| Formula | Space group | Theory | B$_0$ [GPa] |
|---|---|---|---|
| MnBO$_3$ | R$\bar{3}$ | r2SCAN+U | 162 |